Crystal	Symmetry	Theory	Magnetic moment [μ_B/atom]
Y<sub>2</sub>ZrS<sub>5</sub>	Pnma, no. 62	r2SCAN+rVV10	0.00
MoAs	P-6m2, no. 187	r2SCAN+rVV10	0.00
W<sub>3</sub>O<sub>8</sub>	C2/m, no. 12	r2SCAN+U	0.00
CrCl<sub>2</sub>	Pnnm, no. 58	r2SCAN+rVV10	0.00